{"formula": "Pt1 Se1 Te4 Zn4", "sg": "No. 99", "xc": "PET-MAD-S 1.6 (machine-learned potential)", "volume per atom [A^3/atom]": 24}